W2S3Se in P-3m1, -1.2% biaxial strain in the (0001) plane by vdW-DF-C09 → computed E_gap 0.71 eV